Simulation summary

Experimentally, CdS (phase not stated) has an ionisation energy of 7.26 eV (photothreshold).
Task: estimate the r2SCAN+D3(BJ)-ATM result for a (112̄0)-oriented surface of CdS in R3m (film thickness 6.2 Å).
Answer: ionisation energy 6.2 eV

Task: estimate the DFT-r2SCAN result for a (100)-oriented surface of scheelite-type RbO₄I (film thickness 9.0 Å).
Answer: ionisation energy 7.5 eV

Q: What does DFT (LDA) give for the (001) surface of scheelite-type KTcO4 in I41/a (6.3 Å film)?
A: The ionisation energy is 7.6 eV.

Q: What does HISS give for a (100)-oriented surface of MgZn₂S₃ in Cmc2₁ (film thickness 17.4 Å)?
A: The ionisation energy is 7.6 eV.